| formula | symmetry | functional | volume [Å³ per atom] |
|---|---|---|---|
| Hf3Se | I-4 | PBEsol | 19.4 |